Calculated properties

At the r2SCAN level, the point defect v$_\text{Te}^{0}$ in copper zinc gallium telluride (CuZn$_{2}$GaTe$_{4}$) (#121) (Te-rich) shows a defect formation energy of 2.92 eV.